First-principles data

compound; space group; case; theory; remark; result
MoRe; No. 35; -; PET-OMAD-S (machine-learned potential); -; lowest optical phonon frequency at Γ (imaginary shown as negative) -28.30 cm⁻¹
Sr2CdAlBi4; I-4m2; -4.5% biaxial strain in the (001) plane, other dimensions held; PBE+D4; -; D(E) averaged from about 0.2 eV below to about 0.2 eV above EF 0.289 states/eV per atom
MnFe3; No. 187; -; r²SCAN; -; "D(E) averaged from about 0.2 eV below to about 0.2 eV above EF 1.151 states/eV per atom; average vF 3.266 10⁵ m/s"
MnNi2; No. 139; -; GGA-PBE; -; "D(E) averaged from about 0.2 eV below to about 0.2 eV above EF 0.975 states/eV per atom; average vF 2.941 10⁵ m/s; spin polarization near the Fermi level -4.90 %; max. atomic spin moment ms 3.332 Bohr magnetons"
Cu2Al2SSe3; No. 5; -; GGA-PBE; -; cell volume per atom 21.4 Å³ per atom
KYZr2O6; No. 123; -; MACE-MPA-0 (machine-learned potential); without LO-TO splitting; highest optical phonon frequency at Γ 802 cm⁻¹
CdZn4O5; No. 119; using the MgZn4O5 cell parameters; LAK; -; electron effective mass 0.19 m_0
Cu2NF; No. 115; uniaxial [110] strain of +1.2%; GGA-PBE; -; cell volume per atom 12.1 Å³ per atom